Calculated properties

Compound; Symmetry; System; Functional; Remark; Result
Er4Pb2C; I4/mmm; -; r²SCAN; -; "crystallographic density Dx 10.21 g/cm^3; formation energy with respect to competing phases -24 meV per atom; electronic density of states at the Fermi level N(EF) 0.06 per eV per atom"
CaO3; Aea2; -; HSE; -; ΔEf -1.40 eV atom⁻¹
Sr2Ge3O8; C2/m; -; Boltzmann equation in r2SCAN; -; ⟨Γ/ω⟩ (phonon BTE, r2SCAN, 300 K) 16.69 %
LaGdO2; R-3m; -; r²SCAN; -; calculated VBM–CBM gap 0.00 eV
AgZn2AlSe4; I-4; -; perturbation theory for the dielectric response (r2SCAN); -; clamped-ion dielectric constant ε∞ for polaron modeling 6.35
Mg3V2O8 (magnesium orthovanadate); R-3m; (01-12)-oriented surface; r²SCAN; -; E_surf 1.23 J/m²
Li2MgGeTe4; I-42m; -; HSE; -; ΔEf -0.72 eV atom⁻¹
Zn2GeS4; I-42m; -; Boltzmann equation in r2SCAN; -; "lattice thermal conductivity anisotropy ratio κ_max/κ_min at 300 K (BTE, r2SCAN) 1.62; smallest principal value of the lattice thermal conductivity tensor at 300 K from the Boltzmann transport equation with r²SCAN 10.37 W/(m K); mean relative phonon linewidth at 300 K (r2SCAN) 1.4 %; isotropic average of the lattice thermal conductivity tensor at 300 K (Boltzmann transport, r2SCAN meta-GGA) 12.52 W/(m K)"
In3GaO6; R-3; -; G0W0 with the Bethe-Salpeter equation (from r2SCAN); estimated for the indirect exciton, with the direct one at 3.23 eV; calculated optical band gap (G0W0-BSE) 3.12 eV
La3BiO6; Cmcm; -; r²SCAN; -; "crystallographic density Dx 6.76 g/cm^3; formation energy with respect to competing phases 12 meV per atom; cohesion energy 6.21 eV atom⁻¹"
HfNiAu; I4mm; -; r²SCAN; -; bulk modulus K 174 GPa
rock-salt BaTe; Fm-3m; temperature: 300; Boltzmann equation in r2SCAN; -; "directionally averaged lattice contribution to the thermal conductivity at 300 K (DFT, r2SCAN) 8.32 W/(m K); smallest principal value of the lattice thermal conductivity tensor at 300 K from the Boltzmann transport equation with r²SCAN 8.32 W/(m K); lattice thermal conductivity anisotropy ratio κ_max/κ_min at 300 K (BTE, r2SCAN) 1.00; ⟨Γ/ω⟩ (phonon BTE, r2SCAN, 300 K) 1.00 %; fraction of the phonon thermal conductivity carried by interband tunneling at 300 K (r2SCAN BTE) 1.00 %"
AcPd2Tl; Pmma; -; r2SCAN, with independent particles; -; "extinction coefficient κ of the film at a wavelength of 248 nm 1.94; 248 nm refractive index (RI) of the film 1.43"
Sr2AuIn3; Cm; -; r²SCAN; -; "charge-current spin polarization Pj (majority spin positive) 0.00 %; minimum plasma energy ħω_p over all directions 2.91 eV; largest plasma energy ħω_p along any direction 4.05 eV; ρ × λ 24.3 10⁻¹⁶ Ω m²; resistivity times electron mean free path along the axis where the product is smallest 18.9 10⁻¹⁶ Ω m²; ρλ figure of merit along the least favorable axis 32.7 10⁻¹⁶ Ω m²"
SiPN3; P21; -; HSE; -; calculated VBM–CBM gap 5.78 eV
PbSc2Te4; C2/m; -; derived from AMSET without the carriers' screening of phonons (r2SCAN's bands fitted to HSE06's, with spin-orbit coupling), and from the phonons' Boltzmann equation (r2SCAN+rVV10); -; maximum n-type thermoelectric figure of merit at 300 K using the computed κL 0.191